Simulation summary

With HSE, we obtain for a cadmium dopant on a gallium site in gallium vanadium oxide (Ga3VO7) in R3m (substituted fraction x = 1/9) a calculated widest gap near the Fermi level of 3.880 eV, a calculated gap between filled and empty levels of 0.142 eV, a net spin moment of the cell of 1 μB and a largest spin moment on one atom of 0.324 μB.
Calculations on a sulfur dopant on a tellurium site in a sheet of tungsten telluride (WTe2) (substituted fraction x = 1/24) with revTPSS yield a calculated widest gap near the Fermi level of 1.047 eV and a calculated gap between filled and empty levels of 1.047 eV.
With mBEEF, we obtain for ordered Sn1.5Si1.5N4 in C2 a calculated widest gap near the Fermi level of 1.739 eV and a calculated gap between filled and empty levels of 1.739 eV.
Calculations on a chlorine dopant on a selenium site (next to 3 Cd and 1 Ga) in AgCd2GaS2Se2 in Cm (substituted fraction x = 1/8) with r²SCAN+D3(BJ)-ATM yield a calculated widest gap near the Fermi level of 0.306 eV and a calculated gap between filled and empty levels of 0.000 eV.
Calculations on a neutral chromium self-interstitial in C2CrO6Tl in R-3 (supercell size: 30 atoms) with PBE0 yield a calculated widest gap near the Fermi level of 2.514 eV, a calculated gap between filled and empty levels of 2.514 eV, a net spin moment of the cell of 15 μB and a largest spin moment on one atom of 4.098 μB.
Calculations on AgBS2 in R3c with HSE yield a calculated widest gap near the Fermi level of 3.055 eV and a calculated gap between filled and empty levels of 3.055 eV.
Calculations on a bromine dopant on a tellurium site (site 4 of 5) in magnesium cadmium zinc telluride (MgCdZn3Te5) in Imm2 (20% Br-doped) with rev-vdW-DF2 yield a calculated widest gap near the Fermi level of 0.757 eV and a calculated gap between filled and empty levels of 0.000 eV.
With DD-PBE0, we obtain for a carbon dopant on a nitrogen site (next to 3 Al and 3 In) in scandium indium aluminum nitride (Sc2InAlN4) in R3m (substituted fraction x = 1/16) (remark: doubtful: a missing or small moment may come from starting with too little spin, or none) a calculated widest gap near the Fermi level of 1.137 eV, a net spin moment of the cell of 0.000 μB and a largest spin moment on one atom of 0.000 μB.
With HSE, we obtain for a neutral zinc-on-cadmium antisite (site 1 of 2) in magnesium cadmium zinc selenide (MgCd2Zn3Se6) in Cm (supercell size: 36 atoms) a calculated widest gap near the Fermi level of 2.152 eV and a calculated gap between filled and empty levels of 2.152 eV.
Measurements on undoped S3Sb2 (Pnma) find a band gap of 1.63 eV (300 K, direct). Calculations on a palladium dopant on an antimony site (5-fold site) in stibnite S3Sb2 (substituted fraction x = 1/16) with HSE yield a calculated widest gap near the Fermi level of 1.183 eV, a calculated gap between filled and empty levels of 1.183 eV, a net spin moment of the cell of 1 μB and a largest spin moment on one atom of 0.339 μB.
With PBEsol0, we obtain for Al4AsInSb4 in R3m a calculated widest gap near the Fermi level of 1.221 eV and a calculated gap between filled and empty levels of 1.221 eV.
Experiment gives undoped ZnSnP2 (I-42d) a band gap of 1.45 eV (298 K). With HSE, we obtain for Ti substituting for Sn in chalcopyrite ZnSnP2 in I-42d (1 in 10) a calculated widest gap near the Fermi level of 1.635 eV and a calculated gap between filled and empty levels of 1.635 eV.